Calculated properties

At the HSEsol level, antimony on the selenium site (SbSe) in a sheet of ordered InSe$_{0.5}$S$_{0.5}$ (11.1% Sb) (remark: doubtful: the step to a band edge, which was taken from another method's bands, may not hold here) shows a theoretical gap between filled and empty levels of 0.222 eV.

At the PBEsol level, SnSi$_{5}$GeC$_{5}$ (Pm, #6) shows a density of 4.296 g/cm³, a mean distance to the nearest neighbour of 1.955 Å, a lattice constant a of 5.759 Å, a lattice constant b of 3.224 Å, a lattice constant c of 8.158 Å and a β of the conventional cell of 90.32 °.